When interstitial C at the Σ7 (321)[-111] symmetric tilt grain boundary in CsCl-type NiAl (1.09 solute atoms per nm²) is calculated with RPBE (remark: not checked against measurements), the E_seg (best site, relative to the matching site in bulk NiAl, negative if bound) is -1.46 eV.